compound & space group & functional & net magnetization [μB/atom] \\
\hline
Nd2InAl & P4/mmm & PBEsol+U & 2.15 \\